DFT results

We ran rev-vdW-DF2 on adsorbed CH₃C on Ni/Si-terminated NiSi(111) and found that its net Bader charge of the adsorbate is -1.60 e, its ΔΦ_ads at an area of 1.16 nm² per adsorbate is -0.22 eV and its harmonic ν_max of the adsorbate is 2992 cm-1.
We ran r2SCAN on r2SCAN+rVV10 geometries on a Hf atom (bonded to 3 N and 5 C, and to O of the surface) of intact adsorbed HfCp(NMe2)3 on am-InGaZnO₄ with a surface OH concentration of 6.9 per nm² (areal coverage of 0.86 per square nanometer) (remark: one small patch, and a learned potential made the glass; the surface is metastable, as it has a lower form) and found that its Q_Bader of Hf (ground state) is 2.38 e, its final-state Bader charge of Hf, including the core-hole charge is 2.34 e and its number of electrons gained by the adsorbate on core-hole formation from Bader analysis, which overestimates the charge transfer is 0.19.
When MoF6 adsorbed on a full inhibitor layer of butylphosphonic acid (bound by BuPO3H2 → PC4H10O3* + ½ H2; 5.6 per nm²), less one molecule per cell, on bare TiN(100) (1.78 nm² cell) is calculated with optB88-vdW//r2SCAN+rVV10 (remark: not checked against measurements; it binds more strongly between the inhibitors; the adsorbed precursor is ionized, so this holds only at about one per cell), the molecular E_ads, negative for exothermic adsorption is -1.55 eV.
When gaseous SiHClBrI⁺ (doublet, cation of: bromochloroiodosilane) is calculated with ωB97X-D3(BJ), the Br–Si–I valence angle is 83 deg, the Cl–Si–H valence angle is 116 deg, the Cl–Si–I valence angle is 113 deg and the H–Si–I valence angle is 111 deg.
We ran PBE0-D3(BJ)//ωB97X-D3(BJ) on the appearance of O⁺ from gas-phase OH under electron impact (co-products: H + 2 e⁻) (remark: not checked against measurements) and found that its minimum energy thermochemically required for the reaction at 0 K is 18.14 eV.
We ran transition-state theory on rev-vdW-DF2//r2SCAN+rVV10 on the reaction O-H* + HfCl4 → O-HfCl3* + HCl at a full inhibitor layer of acetic acid (bound by AcOH + OH* → C2H3O2* + H2O; 5.6 per nm²), less one molecule per cell, on Cu₂O(100) surface bearing 5.6 bridging OH groups per nm², representing the native oxide of copper (surface cell area 1.43 nm², p = 10 Pa) (remark: not checked against measurements; an unconfirmed saddle; with estimated vibrations) and found that its Arrhenius activation energy at 250 °C, relative to the adsorbed state is 1.30 eV, its log10 of the surface reaction rate constant relative to the adsorbed state, k in s⁻¹, T = 250 °C is 0.6 and its log10 of the reactive uptake coefficient at 250 °C is -3.5.
When V_O with H and F added, near the amorphous HfO₂/amorphous InGaZn₄O₇ interface (a-HfO₂ side of interface 1, d = 0.2 Å) is calculated with HSE06 (remark: one site in one model; the defect moves or rebonds away from this site; a lower structure may be missing; includes a wider rearrangement of the stack; not checked against measurements), the E_pass (H₂ and F₂ molecular references, < 0 if exothermic) at EF = E_midgap of amorphous InGaZn₄O₇ is -4.02 eV and the passivation reaction energy (negative if exothermic) from HF (Fermi level at mid-gap of amorphous InGaZn4O7) is -1.12 eV.
When an N atom (in C16H36MgN4; bonded to 2 C and Mg; one of 2 alike) of reacted bis(N,N'-diisopropylacetamidinato)magnesium (turned into C16H36MgN4 (with H2 from the slab, on O)) on α-cristobalite SiO₂ (101) with silanol number αOH = 4.9 nm⁻² (single silanols) (areal coverage of 0.61 per square nanometer) is calculated with PBEsol ΔSCF on r2SCAN+rVV10 geometries (remark: not checked against measurements; other products may be lower), the core-level N 1s binding-energy shift (relative to N bonded to 2 C and Mg in gaseous Mg(iPr-amd)2) is 1.44 eV.
When AlH(CH₃)₂F(ads) → AlH(CH₃)F(ads) + CH₃(ads) on Al₃Ta(110) with Al termination is calculated with harmonic transition-state theory on RPBE//rev-vdW-DF2, the log10(kf/s⁻¹) at 200 °C is -1.1, the log10(kf/s⁻¹) at 300 °C is 1.1, the log10(kf/s⁻¹) at 400 °C is 2.6 and the base-10 logarithm of the per-site reverse rate constant in s⁻¹ at 300 °C and unit coverages is 1.0.
When the (110) surface plane of rhodium silicide (Rh₂Si) (space group Pnma) (outer planes as cut: Rh/Rh/Rh/Si at depths of 0.0/0.2/0.6/0.8 Å, axes: 5.5 × 3.9 × 7.4 Å) is calculated with r2SCAN+rVV10//rev-vdW-DF2 (remark: not checked against measurements), the specific surface energy (at mid-range chemical potentials) is 2.88 J/m2.
We ran B2GP-PLYP-D3(BJ)//ωB97X-D3(BJ) on the dissociative (e,2e) reaction of gas-phase ZrCl₃I leading to neutral ZrCl₃ and the I⁺ ion (remark: not checked against measurements; includes a large, rough spin-orbit shift) and found that its minimum energy thermochemically required for the reaction at 0 K is 13.83 eV.
When Ti vacancy in Ti5Si3 (space group P63/mcm) (the 6g Ti site) is calculated with RPBE + dilute-defect thermodynamics (remark: not checked against measurements), the low-T effective defect formation energy, E_f^eff, for the on-stoichiometry crystal is 3.24 eV.
We ran transition-state theory on r2SCAN+rVV10 on the reaction O-H* + HfCl4 → O-HfCl3* + HCl at a full inhibitor layer of butylphosphonic acid (bound by BuPO3H2 + OH* → PC4H10O3* + H2O; 3.4 per nm²), less one molecule per cell, on amorphous MoO₃ with 4.1 OH/nm² (model of the native oxide on Mo) (surface cell area 1.46 nm², p = 10 Pa) (remark: not checked against measurements; from a constrained structure, not a true saddle; one patch of a glass that a learned potential made; the reference layer relaxed to a lower form; with estimated vibrations) and found that its Arrhenius activation energy at 250 °C, relative to the adsorbed state is 0.54 eV, its log10 of the forward prefactor in s⁻¹ at 250 °C, with the adsorbed state as the initial state is 13.1, its log10 of the surface reaction rate constant relative to the adsorbed state, k in s⁻¹, T = 250 °C is 7.9 and its log10 of the reactive uptake coefficient at 250 °C is 0.0.
We ran r2SCAN on interstitial hydrogen in amorphous indium gallium zinc oxide (In:Ga:Zn = 4:1:1) (q = -1, d(H–Zn) = 1.73 Å, d(H–In) = 1.92 Å, d_min(H···O) = 2.58 Å) (remark: a learned potential made the glass; this method's wavenumbers just missed their lab check) and found that its frequency of the highest harmonic H mode is 1416 cm-1 and its Bader charge of the hydrogen atom is -0.45 e.
We ran HSE06-D3(BJ)//r2SCAN+rVV10 on the etch step (*N)2(*NH)Si(NH2) + HF(g) → (*N)2(*NH)SiF + NH3(g) (HF replacing NH2, with a neighbouring group of the surface as the proton's relay) on (0001) surface of β-Si₃N₄ with 6.0 NH₂ nm⁻² and 6.0 NH nm⁻² (surface area of 1.50 nm² per cell) (remark: r2SCAN+rVV10 missed its lab check on barriers; a higher saddle may lie on the way; the saddle covers only a later part of the step) and found that its activation energy Ea, referenced to the adsorbed state is 1.67 eV and its relative energy of the transition state, with the separated reactants as zero is 0.95 eV.
When the aqueous reaction HF + H2F2O2Si2 (SMILES F[Si]1(F)O[SiH2]O1) → SiF3(OSiH2OH) (undissociated molecules at 1 mol/L in pure water, no explicit solvent) is calculated with ωB97M-V/SMD//B3LYP-D4 (remark: checked against only a few measurements; the continuum hydrates HF too weakly), the Gibbs free energy change for the reaction at 25 °C is -127.2 kJ/mol and the ΔrE (electronic) is -160.2 kJ/mol.